Relaxed structures from a DFT study of the aqueous oxidation of the Si-Si bond of Si(OH)3-Si(GeH3)3 (a cluster model of SiGe) by HO2⁻; 3 further explicit waters, multistep oxidation

They can include metastable forms and fragments. Learned potentials proposed many of the starting structures.

The reactants' complex (3 Ge, 19 H, 8 O and 2 Si atoms, charge -1, singlet), relaxed in B3LYP-D4 in a continuum of water:
32
pbc="F F F"
O -1.996 -0.724 2.123
Si -1.315 -0.01 0.776
O -2.539 0.24 -0.323
O -0.627 1.367 1.211
Si 0.198 -1.558 -0.134
Ge -0.796 -3.732 -0.183
Ge 0.871 -0.989 -2.358
Ge 2.158 -1.639 1.231
O -1.761 3.465 0.167
O -2.189 2.882 -1.085
O 0.805 1.313 3.488
O 1.527 2.17 -0.121
O 0.151 2.798 -2.367
H -2.375 -1.61 2.021
H -2.53 1.143 -0.72
H -1.325 2.674 0.637
H -1.3 -4.14 1.22
H 0.206 -4.809 -0.655
H -2.008 -3.769 -1.142
H 2.077 -0.025 -2.355
H 1.285 -2.245 -3.158
H -0.274 -0.3 -3.135
H 3.01 -0.364 1.039
H 3.056 -2.852 0.896
H 1.792 -1.728 2.731
H -1.345 2.876 -1.628
H 1.209 0.432 3.502
H 0.267 1.324 2.649
H 0.749 1.826 0.409
H 2.146 1.427 -0.172
H 0.731 2.528 -1.605
H 0.142 2.03 -2.96

The products' complex (3 Ge, 19 H, 8 O and 2 Si atoms, charge -1, singlet), relaxed in B3LYP-D4 in a continuum of water:
32
pbc="F F F"
O -3.002 0.405 0.841
Si -1.63 0.686 -0.032
O -1.759 2.291 -0.396
O -1.426 -0.265 -1.29
Si 1.236 0.167 1.152
Ge 1.675 -0.516 3.403
Ge 1.916 -1.594 -0.325
Ge 2.54 2.119 0.659
O -0.37 0.514 1.041
O -3.242 -2.293 1.362
O 0.045 3.069 -2.312
O -0.186 0.59 -3.4
O -1.774 -2.809 -0.869
H -3.16 -0.54 1.079
H -1.112 2.634 -1.059
H -0.69 0.226 -2.595
H 1.308 0.594 4.412
H 3.17 -0.852 3.59
H 0.856 -1.774 3.771
H 1.755 -1.232 -1.815
H 1.136 -2.902 -0.063
H 3.412 -1.899 -0.076
H 4.006 1.923 1.107
H 1.983 3.362 1.388
H 2.566 2.44 -0.854
H -2.734 -2.594 0.562
H -4.138 -2.641 1.238
H 0.925 3.109 -1.904
H -0.821 0.578 -4.131
H 0.029 2.199 -2.792
H -0.906 -3.169 -0.632
H -1.604 -1.827 -1.061

An intermediate (3 Ge, 19 H, 8 O and 2 Si atoms, charge -1, singlet), relaxed in B3LYP-D4 in a continuum of water:
32
pbc="F F F"
O 0.781 -1.008 -2.159
Si 0.181 -1.331 -0.537
O -1.458 -1.406 -0.987
O 0.948 -2.833 -0.506
Si 1.065 0.769 0.171
Ge 1.762 0.856 2.455
Ge -0.492 2.567 -0.11
Ge 2.974 1.38 -1.134
O -0.273 -1.456 1.231
O -0.79 -2.766 1.656
O -2.244 0.036 2.425
O -0.417 0.851 -3.749
O -3.366 -2.031 0.846
H 0.843 -1.799 -2.717
H -1.607 -1.305 -1.938
H 0.701 -3.347 0.279
H 2.635 -0.368 2.819
H 0.574 0.88 3.442
H 2.614 2.116 2.744
H 0.044 3.88 0.509
H -0.78 2.87 -1.6
H -1.861 2.286 0.552
H 3.712 2.606 -0.541
H 4.003 0.227 -1.203
H 2.593 1.741 -2.587
H -1.753 -2.689 1.443
H -1.458 -0.395 2.008
H -2.288 0.91 2.008
H 0.026 0.192 -3.156
H -0.594 1.608 -3.169
H -3.26 -1.258 1.44
H -2.815 -1.782 0.064
